First-principles data

- Ca₃Fe on HfO₂: r2SCAN with HSE06 band edges (remark: a learned potential made the glass; doubtful) hole barrier 4.549 eV
- largely disordered Lu₃Nb on Al₂O₃, with 7 interfacial O atoms per nm²: r2SCAN with HSE06 band edges (remark: a learned potential made the glass; doubtful) hole barrier 5.31 eV
- crystalline TiAlN₂ on ZrO₂: r2SCAN with HSE06 band edges (remark: a learned potential made the glass; doubtful) hole barrier 4.342 eV
- largely disordered Ca₃Cr on ZrO₂, with 7 interfacial O atoms per nm²: r2SCAN with HSE06 band edges (remark: a learned potential made the glass; doubtful) hole barrier 4.358 eV
- crystalline MoNi on Al₂O₃, with 7 interfacial O atoms per nm²: r2SCAN with HSE06 band edges (remark: a learned potential made the glass; doubtful) hole barrier 3.167 eV
- crystalline AgW on amorphous Al2O3 with 4.5 O/nm² between them: r2SCAN with HSE06 band edges (remark: a learned potential made the glass; doubtful) hole barrier 3.62 eV
- monolayer PbI2 on As(0001): r2SCAN+rVV10 with HSE06 band edges (remark: this method failed a lab check: a barrier's change between two contacts, against spectra) hole barrier 2.397 eV
- largely disordered AlCa on Al₂O₃, with 4.5 interfacial O atoms per nm²: r2SCAN with HSE06 band edges (remark: a learned potential made the glass; doubtful) hole barrier 5.449 eV